Simulation summary

[B3LYP-D4/C-PCM] second TS in the aqueous Al-P bond-breaking reaction between HF and the AlCl2(H2O)-PH2 cluster model of AlP, 3 further explicit waters, etchant at 1 mol/L, a path on which the metal first binds the new group; at this point: Al-F forms and H transfer: Al(central)–P(leaving) bond length = 2.525 Å, magnitude of the imaginary frequency ν‡ = 160 cm-1, length of the forming Al–F bond = 2.663 Å, ∠(incoming group···central atom–leaving group) = 82 degrees